At the PBEsol ΔSCF on HSE06 geometries level, a Hf atom (bonded to 5 O at 1.95 to 2.12 Å; 2.1 Å from the defect's centre; 1.7 Å into the monoclinic HfO2 from the interface) at an O vacancy (charge +2; 0.8 Å into the monoclinic HfO2 from the interface) in a stack of m-phase HfO$_2$(001) on an amorphous SiO$_2$ layer (remark: atoms' shifts narrowly missed their lab check; one small model of the interface; the frozen core made Hf's shifts 21% too large in test molecules) shows a final-state (screening) part of the Hf 4f shift (relative to the same atom without the defect) of -0.09 eV.